DFT results

Lu2Zr2O7 pyrochlore | DFT-PBEsol (remark: doubtful) | avg. distance from Lu to its 8 NNs: 2.392 Å